Computed values

ThCr2Si2-type LaPd2As2 was studied in DFT-PBEsol, where its electronic density of states near the Fermi level (within about 0.2 eV) equals 0.322 states/eV per atom.